At the DFT-r2SCAN level, a Ca_Sr center in rhombohedral Al₂CuSr [R3̄m] (1 of 8 replaced) shows a DOS near E_F (about ±0.4 eV) of 0.525 states/eV per atom.
According to DFT-r2SCAN, an Al_In center in tetragonal Ca₂InZn₂ [P4/mbm] (1 of 6 replaced) has a DOS near E_F (about ±0.4 eV) of 0.550 states/eV per atom.
According to DFT-r2SCAN, a neutral Fe vacancy in LaFe2Ga9 [P6/mmm] (24-atom cell) has a DOS near E_F (about ±0.4 eV) of 0.375 states/eV per atom.
At the WC level, tetragonal HfIn₂Pd [P4/mmm] shows a DOS near E_F (about ±0.4 eV) of 0.430 states/eV per atom.